Calculations on chlorine substituting for oxygen adjacent to an oxygen vacancy defect in monoclinic zirconia (defect charge +3, O site with CN = 3, host d(O–Zr) = 2.05–2.16 Å) with r2SCAN yield a Bader charge of O (one atom 3.0 Å from the defect's centre, the higher in value of 2 sorts there) of -1.29 e, a Bader charge of O (one atom 3.2 Å from the defect's centre) of -1.29 e, a Bader charge of O (mean over 2 atoms 3.6 Å from the defect's centre) of -1.33 e, a Bader charge of O (one atom 3.7 Å from the defect's centre) of -1.31 e, a Bader charge of Zr (one atom 3.7 Å from the defect's centre) of 2.64 e and a Bader charge of O (one atom 3.8 Å from the defect's centre) of -1.31 e.

Calculations on the gas-phase ion-pair formation e⁻ + YCl2(NHMe) → YCl2⁻ + NHMe⁺ (rearranged) + e⁻ with PBE0-D3(BJ)//ωB97X-D3(BJ) (remark: not checked against measurements) yield a thermochemical threshold energy at 0 K of 8.62 eV.

Calculations on diffusion of the Ti_Y-Vac_Y complex in bixbyite yttrium oxide (path: the lowest for long-range travel, charge -2) with HSE06 (remark: a rival form or path lies close; not checked against measurements) yield a lowest principal value of the saddle's elastic dipole less the ground state's orientation average (positive if it expands the crystal) of -5.6 eV, a middle principal value of the saddle's elastic dipole less the ground state's orientation average (positive if it expands the crystal) of 4.0 eV and a highest principal value of the saddle's elastic dipole less the ground state's orientation average (positive if it expands the crystal) of 16.3 eV.

With PBE0-D3(BJ)//ωB97X-D3(BJ), we obtain for the gas-phase dissociative electron attachment e⁻ + AsOBr2 → AsOBr⁻ + Br (remark: not checked against measurements) a thermochemical threshold energy at 0 K of -0.84 eV.

With r2SCAN+rVV10, we obtain for Si2H6 adsorbed on α-cristobalite SiO2(101) with 4.9 single silanols per nm² (coverage 0.61 per nm², intact) (remark: this method missed its lab check) an adsorption energy (negative if bound) of -0.35 eV.

Calculations on randomly placed Ti vacancies in Ti3Al [P63/mmc] (6.2 per 100 lattice sites, or 8% of the Ti sites) with PBEsol yield a shortest distance from Al to the nearest Al of 3.39 Å, a shortest distance from Al to the nearest Ti of 2.67 Å and a shortest distance from Ti to the nearest Ti of 2.64 Å.

Calculations on Hf0.5Zr0.5O2 in the antipolar Pbca structure with a cation-site Ge doping level of 6.25% (Hf15Zr15Ge2O64 SQS supercell, one configuration, matched to the polar phase's (111) plane at -1% biaxial strain, own lowest-energy orientation) with r2SCAN+rVV10 yield a volume per cation site of 32.80 Å³ and a mean in-plane stress (positive if tensile) of -1.1 GPa.

With r2SCAN+rVV10, we obtain for wurtzite GaN with Ca on 8.33% of the cation sites and Hf on 8.33% of the cation sites ((0001) film at -2% biaxial strain, one quasi-random Ga40Ca4Hf4N48 cell) a mean Born effective charge of Ga (perpendicular to c) of 2.64 e, a mean Born effective charge of Ga (along c) of 2.79 e, a mean Born effective charge of Ca (perpendicular to c) of 2.22 e, a mean Born effective charge of Ca (along c) of 2.36 e, a mean Born effective charge of Hf (perpendicular to c) of 3.59 e and a mean Born effective charge of Hf (along c) of 4.06 e.

Calculations on nitrogen substituting for carbon in 3C-silicon carbide (q = +1) with r2SCAN yield a displacement of N from the lattice site of 0.00 Å.

Calculations on the gas-phase ligand exchange TiBr4 + SiH(CH3)3 → TiHBr3 + SiBr(CH3)3 with PW6B95-D3(BJ)//ωB97X-D3(BJ) (remark: not checked against measurements) yield an activation enthalpy at 298 K (from separated reactants, singlet path) of 83.9 kJ/mol.

With r2SCAN+rVV10, we obtain for Mg/Mo co-doped rocksalt AlN with 25% Mg and 8.33% Mo on the cation sites (0 GPa, Al32Mg12Mo4N48 quasirandom supercell, single configuration) an effective coordination number of Al of 5.8, a mean bond length of Al of 2.036 Å, an effective coordination number of Mg of 5.9, a mean bond length of Mg of 2.133 Å, an effective coordination number of Mo of 5.2 and a mean bond length of Mo of 1.983 Å.

With r2SCAN+rVV10, we obtain for Hf(NMe2)4 adsorbed on TiN(111), with a full layer of O in the places of the next N, and H on one O in three (coverage 0.62 per nm², intact) (remark: not checked against measurements; an idealized termination; at best metastable, as a reacted form is lower in r2SCAN+rVV10) an adsorption energy (negative if bound) of -0.92 eV.

Calculations on RhAs [Pnma] (r2SCAN structure, axes b < a < c) with r2SCAN + Boltzmann transport with a constant mean free path (remark: this method missed its lab check; the mean Hall coefficient's sign depends on the scattering that is assumed; the bands' parts of the mean Hall coefficient nearly cancel, so unequal scattering could change even its sign) yield an ordinary weak-field Hall coefficient at 295 K (negative if electron-like) (field along a) of -1.52 ×10⁻¹⁰ m³/C, an ordinary weak-field Hall coefficient at 295 K (negative if electron-like) (field along b) of -1.80 ×10⁻¹⁰ m³/C, an ordinary weak-field Hall coefficient at 295 K (negative if electron-like) (field along c) of -3.57 ×10⁻¹⁰ m³/C and an ordinary weak-field Hall coefficient at 295 K (negative if electron-like) (averaged over directions) of -2.30 ×10⁻¹⁰ m³/C.

With PBEsol on r2SCAN geometries, we obtain for Li dissolved in molybdenum [Im-3m, cubic] (remark: the same calculation in r2SCAN missed its lab check on differences between solutes) an equilibrium activation energy of diffusion by vacancies, from its most stable site of 4.25 eV.

With rev-vdW-DF2, we obtain for In at the Ge site of monolayer GeSe in its puckered, phosphorene-type phase (free-standing) (remark: a lower bound, as the guest's own compounds aren't counted; not checked against measurements) a formation energy when neutral (Ge-rich, with In from solid In) of 0.04 eV and a formation energy when neutral (Se-rich, with In from solid In) of -0.25 eV.

With r2SCAN+rVV10 with HSE06 band edges, we obtain for ruthenium substituting for germanium in alpha-germanium telluride [R3m, rhombohedral] (remark: a further charge may be stable; this method missed its lab check) a highest stable charge of 0.00 e.